Computed values

According to DFT (r2SCAN), TbGa in Cmcm has a Tb 5d contribution to N(EF) in states per eV per Tb atom of 0.80, a Ga 4s contribution to N(EF) in states per eV per Ga atom of 0.007 and a Ga 4p contribution to N(EF) in states per eV per Ga atom of 0.30.
At the r2SCAN+rVV10 level, CdI2-type ZrTe2 shows a Zr 4d contribution to N(EF) in states per eV per Zr atom of 0.32, a Te 5s contribution to N(EF) in states per eV per Te atom of 0.003 and a Te 5p contribution to N(EF) in states per eV per Te atom of 0.13.